Calculations on SnCs2Se3 in C2/m with r2SCAN+rVV10 yield a maximum directional lattice thermal conductivity at 300 K from the Boltzmann transport equation with r2SCAN of 0.48 W/m·K.
Calculations on SnMgAsP in Cc with r2SCANh yield a calculated smallest valence-to-conduction band separation at the same k-point of 1.84 eV, a calculated electronic band gap Eg with SOC included of 1.80 eV, a density of 3.96 g/cc and an E_compound − E_competing phases of 2 meV per atom.
With r²SCAN, we obtain for Fe9Nb2Tb in R-3m a shear modulus of elasticity of 88 GPa and a Young's modulus E of 220 GPa.
With r²SCAN, we obtain for SnHfO4 in I41/amd a V/N of 13.0 Å3/atom.
With HSE06, we obtain for inverse spinel nickel ferrite in P4122 (temperature: 300) a 4ph share of the total scattering rate of heat-carrying phonons at 300 K (HSE06 phonon BTE) of 3.9 %, a Λ50 at 300 K (phonon BTE, HSE06) of 220.5 nm and a ΔκL/κL from natural to isotopically pure composition (HSE06, 300 K) of 0.79 %.
Calculations on Bi2AlSe4Br in C2/m with perturbation theory (r2SCAN) yield an electronic relative permittivity εel provided to AMSET of 9.5.
With r2SCAN, with HSE06's ε∞, we obtain for Ag2MnSnS4 in I-4 a maximum thickness-mode coupling k_t² for longitudinal bulk acoustic waves of 1.8 %, a piezoelectric voltage coefficient g33 along the direction of its maximum of 110.2 mV m/N, a maximum energy harvesting figure of merit e31,f²/ε of 2.0 GPa and a maximum thickness-shear electromechanical coupling coefficient k² of 7.6 %.
With a photodiode's simulation (drift-diffusion, with HSE06's gap and AMSET on r2SCAN's bands), we obtain for pyrite-type germanium dioxide (remark: for evenly absorbed light, since the calculation absorbs none) a photodiode cut-off frequency of 10.14 GHz and a saturation current density J_sat of 5035.5 A/cm².
With r2SCAN+rVV10, we obtain for In4BiSe3 in I4/mmm a density of 7.19 g/cc, an E_compound − E_competing phases of 66 meV per atom, a cohesion energy of 3.09 eV atom⁻¹ and a density of states at the Fermi level of 0.34 per eV per atom.
With r²SCAN, we obtain for Tc2N in P63/mmc a charge-current spin polarization Pj (majority spin positive) of 0.00 %, a lowest plasma frequency ωp along any direction of 5.36 eV, a largest principal plasma frequency of 5.39 eV, a resistivity–mean free path product of 9.2 10⁻¹⁶ Ω m², a minimum ρλ over the transport axes of 9.1 10⁻¹⁶ Ω m² and a ρ0λ along the worst transport axis of 9.3 10⁻¹⁶ Ω m².
With perturbation theory (r2SCAN), we obtain for Sn2Rb2O3 in I213 an electronic relative permittivity εel provided to AMSET of 4.4.
With r2SCAN+rVV10, we obtain for Hg2Ni2Tm3 in Cmmm a B0 of 92 GPa.
Calculations on MnCd2Te3 in Imm2 with r²SCAN yield a magnetization M of 0.00 μB/atom.
With r²SCAN, we obtain for Mn3Si2Se6 in P-31c a magnetization M of 0.45 μB/atom.
Calculations on Ni4CuSe8 in F-43m with r²SCAN yield a density of 6.20 g/cc, an E_compound − E_competing phases of 12 meV per atom, a cohesion energy of 3.61 eV atom⁻¹ and a density of states at the Fermi level of 0.57 per eV per atom.
Calculations on BeNb4C2 in Cmcm with r2SCAN with the coupling to phonons yield a γ (r2SCAN, with SOC correction if any) of 7.77 mJ/(mol K²).
Calculations on PrAlGeH in P4/nmm with HSE06 (remark: 4f levels left out) yield a calculated energy gap of 0.00 eV.
Calculations on yttrium molybdate in Pba2 with r2SCANh, of the electrons alone, at long wavelengths yield a birefringence of 0.046 and a n of 1.773. When Y2Mo3O12 (phase not stated) is measured, the refractive index is 2.031 (at 589 nm).
Calculations on Fe2Sr3O5 in Immm with Boltzmann equation in r2SCAN yield a proportion of κL due to wave-like phonon tunnelling at 300 K (Boltzmann equation, r2SCAN) of 10.58 % and a mean relative phonon linewidth at 300 K (BTE, r2SCAN) of 3.38 %.
Calculations on AlSiSe3 in P-31m with r2SCAN+D4 yield a shear modulus of elasticity of 20 GPa and a Young's modulus E of 51 GPa.
Calculations on PbSb2Te4 in R-3m (temperature: 600, bands: hse06, doping: 20) with Boltzmann transport at a constant relaxation time (r2SCAN's bands fitted to HSE06's, with spin-orbit coupling) yield an n-type Seebeck coefficient S (CRTA, n = 10²⁰ cm⁻³, T = 600 K) of -87 μV K⁻¹, an electron conductivity effective mass m*c (n = 10²⁰ cm⁻³, T = 600 K) of 0.28 m₀, a Fermi surface complexity factor at 600 K for an electron concentration of 10²⁰ cm⁻³ of 1.3, a peak thermoelectric power factor (PF) for electrons at 600 K with a constant relaxation time of 10 fs of 46.0 μW/(cm K²), a peak thermoelectric power factor (PF) for electrons along the most favorable axis at 600 K with a constant relaxation time of 10 fs of 64.9 μW/(cm K²) and an n-type power factor anisotropy at 600 K (best-axis peak over worst-axis value at the same doping) of 1.6.
Calculations on La3SbN2 in Cmcm with r²SCAN yield a calculated energy gap of 1.19 eV.
With HSE06, we obtain for In2Zn4O7 in P63/mmc a calculated energy gap of 2.27 eV.
Calculations on Nb3In2Se4S2 in P-6m2 with r2SCAN+rVV10 yield a V/N of 21.8 Å3/atom.
With r2SCAN+rVV10, we obtain for CdHg4As2I4 in P21 a magnetization M of 0.00 μB/atom.
With r2SCAN, from the optical spectrum, we obtain for WTa3Te2S6 in Imm2 an intraband plasma energy ħω_p of 2.06 eV.
Calculations on Ga2SiTe in I-42d with HSEsol yield an E_f of -0.19 eV atom⁻¹.
With Boltzmann equation in PET-MAD, on a structure that the potential relaxed and DFT didn't, we obtain for Sr3B2O6 in R-3c (temperature: 300) a MLIP-BTE fraction of phonon thermal conductivity arising from intermode tunneling at 300 K of 38.76 %, a proportion of heat-carrying phonon scattering due to 4-phonon interactions at 300 K (Peierls-Boltzmann equation, machine-learning force field) of 16.0 %, a κ-weighted median phonon MFP (MLIP, BTE, 300 K) of 1.8 nm, a phonon thermal conductivity along a at 300 K from the BTE with MLIP force constants of 1.30 W/m·K, a κL along b at 300 K (BTE, MLIP) of 1.30 W/m·K and a c-axis κ_lat at 300 K from Boltzmann transport with a machine-learned force field of 1.11 W/m·K.
Calculations on rock-salt tantalum carbide in Fm-3m with anisotropic Eliashberg theory in PBEsol yield a Tc obtained by solving the anisotropic Eliashberg equations of 7.6 K. Experiment gives it a superconducting temperature of 10.4 K.
Calculations on HgAg2GeSeS3 in Pmn21 with r²SCAN yield a shear modulus of elasticity of 15 GPa and a Young's modulus E of 40 GPa.
Calculations on FeYBa2O5 in P21/c with r2SCAN+U yield a shear modulus of elasticity of 41 GPa and a Young's modulus E of 106 GPa.
Calculations on Zn2MgS3 in Cmc21 with Boltzmann equation in r2SCAN yield a proportion of κL due to wave-like phonon tunnelling at 300 K (Boltzmann equation, r2SCAN) of 0.90 %, a ratio of largest to smallest principal lattice thermal conductivity at 300 K from the phonon Boltzmann equation at the r²SCAN level of 1.16, a 300 K lattice thermal conductivity (LTC) in the lowest-κ direction from r2SCAN Boltzmann transport calculations of 14.42 W/m·K, a mean relative phonon linewidth at 300 K (BTE, r2SCAN) of 1.33 %, an isotropic average of the lattice thermal conductivity tensor at 300 K (Boltzmann transport, r2SCAN meta-GGA) of 15.57 W/m·K and a direction-averaged κL (r2SCAN, 300 K, 20 nm grains) of 2.82 W/m·K.